DFT results

Within optB88-vdW, hexagonal Li$_{3}$Sb (space group P6$_{3}$/mmc, hexagonal) (+3.6% biaxial strain parallel to (0001)) is found to have an energy relative to the unstrained cell of 12.57 meV/atom and a mean in-plane stress, positive in tension of 2.572 GPa.
Within r2SCAN, BaCrO4 (space group I41/a) (-0.5% uniaxial strain along [100]) is found to have an energy relative to the unstrained cell of 0.071 meV/atom and a uniaxial stress, positive in tension of -0.138 GPa.
YAuOS (space group Cmme, orthorhombic) (-1% biaxial strain parallel to (001)) was studied in PBEsol, where its energy relative to the unstrained cell equals 2.022 meV/atom and its mean in-plane stress, positive in tension equals -1.819 GPa.
Y2Ru2O7 (space group Fd-3m) (-1.5% uniaxial strain along [001]) was studied in PBEsol (remark: doubtful), where its energy relative to the unstrained cell equals 1.967 meV/atom and its uniaxial stress, positive in tension equals -3.475 GPa.
Within PBEsol, In$_{7}$NAs$_{6}$ (space group R3m, rhombohedral) (+0.8% biaxial strain parallel to (0001)) is found to have an energy relative to the unstrained cell of 1.109 meV/atom and a mean in-plane stress, positive in tension of 0.898 GPa.
Within PBEsol, NaYCo$_{4}$O$_{8}$ (space group F$\bar{4}$3m, cubic) (under biaxial strain of -3% in the (001) plane, other dimensions fixed) is found to have an energy relative to the unstrained cell of 24.33 meV/atom and a mean in-plane stress, positive in tension of -12.86 GPa.
Sr$_{2}$TeSeV$_{4}$O$_{16}$ (space group C2/m, monoclinic) (+1.5% uniaxial deformation along [100]) was studied in r2SCAN, where its energy relative to the unstrained cell equals 0.384 meV/atom and its uniaxial stress, positive in tension equals 0.861 GPa.
Within r2SCAN, Ba$_{3}$Mg$_{6}$Pt$_{3}$Ag$_{2}$Au (space group Fmm2, orthorhombic) (-3% biaxial strain parallel to (010)) is found to have an energy relative to the unstrained cell of 12.26 meV/atom and a mean in-plane stress, positive in tension of -2.714 GPa.
La$_{6}$UO$_{12}$ (space group R$\bar{3}$, rhombohedral) (+1.5% biaxial strain parallel to (0001)) was studied in PET-MAD-S 1.6+D3(BJ) (machine-learned potential), where its energy relative to the unstrained cell equals 4.925 meV/atom and its mean in-plane stress, positive in tension equals 3.130 GPa.
Within PET-OMat-S (machine-learned potential), CrPt$_{12}$Zn$_{3}$ (space group P4/mmm, tetragonal) (under biaxial strain of -1.5% in the (001) plane, other dimensions fixed) is found to have an energy relative to the unstrained cell of 8.626 meV/atom and a mean in-plane stress, positive in tension of -6.880 GPa.
SnHg$_{3}$Se$_{4}$ (space group I$\bar{4}$2m, tetragonal) (under uniaxial strain of +2% in the [100] direction, other dimensions fixed) was studied in r2SCAN, where its energy relative to the unstrained cell equals 1.884 meV/atom and its uniaxial stress, positive in tension equals 0.997 GPa.
Within Tersoff (force field), Si$_{5}$C (space group P2/m, monoclinic) (-0.75% biaxial strain parallel to (001)) is found to have an energy relative to the unstrained cell of 1.635 meV/atom and a mean in-plane stress, positive in tension of -2.156 GPa.
Within CHGNet 0.3.0 (machine-learned potential), MnFePt2Ni4 (space group Pmm2) (+1.6% biaxial strain in the (001) plane, other dimensions held) is found to have an energy relative to the unstrained cell of 5.275 meV/atom and a mean in-plane stress, positive in tension of 4.254 GPa.
Ti$_{4}$IrCo (space group P4/mmm, tetragonal) ([100], [001] shear strain component = +2.4%) was studied in SevenNet-0 (machine-learned potential), where its energy relative to the unstrained cell equals 1.262 meV/atom and its shear stress equals 1.118 GPa.
Within r2SCAN, Sn$_{7}$S$_{2}$Se$_{2}$Te$_{3}$ (space group C2/m, monoclinic) (+3% uniaxial deformation along [100]) is found to have an energy relative to the unstrained cell of 4.962 meV/atom and a uniaxial stress, positive in tension of 1.799 GPa.
Within GFN1-xTB (tight binding), Pd$_{7}$In (space group I4/mmm, tetragonal) (-4.5% uniaxial deformation along [001]) is found to have an energy relative to the unstrained cell of 5.619 meV/atom and a uniaxial stress, positive in tension of -1.998 GPa.
Within MACE-MPA-0 (machine-learned potential), LaZn$_{2}$GaAl (space group Imm2, orthorhombic) (-0.5% biaxial strain parallel to (001)) is found to have an energy relative to the unstrained cell of 0.315 meV/atom and a mean in-plane stress, positive in tension of -0.506 GPa.
Within MACE-MPA-0+D3(BJ) (machine-learned potential), ordered MgSn$_{0.5}$Si$_{0.5}$N$_{2}$ (space group I$\bar{4}$, tetragonal) (under biaxial strain of -4.5% in the (001) plane, other dimensions fixed) is found to have an energy relative to the unstrained cell of 51.83 meV/atom and a mean in-plane stress, positive in tension of -16.62 GPa.
Within PET-MAD-S 1.6+D3(BJ) (machine-learned potential), naquite (FeSi) (-1.5% uniaxial deformation along [110]) is found to have an energy relative to the unstrained cell of 2.833 meV/atom and a uniaxial stress, positive in tension of -5.687 GPa.
Within EAM (force field), PdPt$_{5}$ (space group C2/m, monoclinic) (-0.75% uniaxial deformation along [010]) is found to have an energy relative to the unstrained cell of 0.542 meV/atom and a uniaxial stress, positive in tension of -1.528 GPa.
Within r2SCAN, pyrite-type ZnO$_{2}$ (under uniaxial strain of +3% in the [111] direction, other dimensions fixed) is found to have an energy relative to the unstrained cell of 6.626 meV/atom and a uniaxial stress, positive in tension of 7.384 GPa.
Ni$_{5}$Ag$_{3}$In$_{4}$ (space group P3m1, trigonal) (under uniaxial strain of +4.5% in the [11$\bar{2}$0] direction, other dimensions fixed) was studied in MACE-MPA-0 (machine-learned potential), where its energy relative to the unstrained cell equals 15.30 meV/atom and its uniaxial stress, positive in tension equals 6.379 GPa.
Within SOGGA, Ag$_{2}$CdGeSe$_{3}$Te (space group Cm, monoclinic) (under uniaxial strain of +1% in the [100] direction, other dimensions fixed) is found to have an energy relative to the unstrained cell of 0.615 meV/atom and a uniaxial stress, positive in tension of 0.774 GPa.
ordered CrS$_{1.5}$Se$_{0.5}$ (space group P3m1, trigonal) (-0.5% biaxial strain parallel to (0001)) was studied in r²SCAN+D3(BJ), where its energy relative to the unstrained cell equals 0.691 meV/atom and its mean in-plane stress, positive in tension equals -1.268 GPa.
wurtzite InSb (+2.4% uniaxial deformation along [0001]) was studied in LDA, where its energy relative to the unstrained cell equals 4.343 meV/atom and its uniaxial stress, positive in tension equals 1.953 GPa.
Within PET-MAD-S 1.6+D3(BJ) (machine-learned potential), Sn$_{3}$Zr$_{2}$SSe$_{9}$ (space group P3m1, trigonal) (+1.5% uniaxial deformation along [11$\bar{2}$0]) is found to have an energy relative to the unstrained cell of 1.749 meV/atom and a uniaxial stress, positive in tension of 1.437 GPa.
chalcopyrite CdSnP$_{2}$ (+1.5% biaxial strain parallel to (001)) was studied in PBEsol, where its energy relative to the unstrained cell equals 2.076 meV/atom and its mean in-plane stress, positive in tension equals 1.173 GPa.
double perovskite Ba₂MgUO₆ (+3% biaxial strain in the (111) plane, other dimensions held) was studied in r²SCAN+SOC, where its energy relative to the unstrained cell equals 21.37 meV/atom and its mean in-plane stress, positive in tension equals 7.229 GPa.
Within SevenNet-0 (machine-learned potential), Ti3Ni4Ge2Si2 (space group Immm) (+1% biaxial strain in the (001) plane) is found to have an energy relative to the unstrained cell of 2.213 meV/atom and a mean in-plane stress, positive in tension of 2.665 GPa.
KSbF$_{6}$ (space group Fm$\bar{3}$m, cubic) (under uniaxial strain of +1.5% in the [001] direction, other dimensions fixed) was studied in PBEsol, where its energy relative to the unstrained cell equals 0.110 meV/atom and its uniaxial stress, positive in tension equals 0.538 GPa.
Ge$_{2}$Bi$_{2}$Te$_{5}$ (space group Cm, monoclinic) (+0.8% biaxial strain parallel to (100)) was studied in MACE-MPA-0 (machine-learned potential), where its energy relative to the unstrained cell equals 0.880 meV/atom and its mean in-plane stress, positive in tension equals 0.512 GPa.
Fe$_{2}$NiB (space group I$\bar{4}$, tetragonal) (under uniaxial strain of +4.5% in the [100] direction, other dimensions fixed) was studied in PET-OMat-S (machine-learned potential), where its energy relative to the unstrained cell equals 14.73 meV/atom and its uniaxial stress, positive in tension equals 10.61 GPa.